Calculated properties

a-InGaZnO$_{4}$ (cooling rate 270 K/ps), In atom (neighbours O at 2.03, 2.11, 2.14, 2.20 and 2.22 Å; nearest metal In at 3.19 Å; 4.32 Å from the defect) at an O vacancy with one H 3.0 Å away (charge 0; as H on metal; the missing O was bonded to 1 In, 1 Ga and 1 Zn; the metals nearest to the vacant site are Zn at 1.7 Å, In at 2.1 Å, Ga at 2.5 Å, Zn at 3.2 Å and Zn at 3.5 Å) / HSE06 on r2SCAN geometries (remark: a learned potential made the glass; this form is never the stable one in HSE06) / net s spin on the atom (in its PAW sphere): 0.002 electrons / net p spin on the atom (in its PAW sphere): 0.001 electrons / net d spin on the atom (in its PAW sphere): 0.001 electrons
amorphous In-Ga-Zn oxide (In:Ga:Zn = 2:3:1), H atom (neighbours Ga at 1.65 Å (which has 4 O), In at 2.29 Å (5 O); nearest O at 2.63 and 2.63 Å) at an O vacancy holding one H (charge 0; as H on metal; the missing O was bonded to 2 In and 2 Ga; nearest metals Ga at 2.0 Å, Ga at 2.0 Å, In at 2.5 Å, In at 2.5 Å and In at 3.5 Å) / r2SCAN (remark: a learned potential made the glass; this form is never the stable one in HSE06) / net s spin on the atom (in its PAW sphere): 0.024 electrons